Simulation summary

Crystal; Symmetry; Method; Shear modulus × atomic spacing / surface energy (RPA)
Ni2CuSi; P4/mmm; derived from our DFT code (r2SCAN), and from the RPA on the lowest face (on RPBE's orbitals, with r2SCAN's relaxation); 7.4
Cu2NiSi; I-4m2, No. 119; derived from our DFT code (r2SCAN), and from the RPA on the lowest face (on RPBE's orbitals, with r2SCAN's relaxation); 7.2
Ni6SnSb; Pmm2, No. 25; derived from VASP (r2SCAN), and from the RPA on the lowest face (on RPBE's orbitals, with r2SCAN's relaxation); 10.4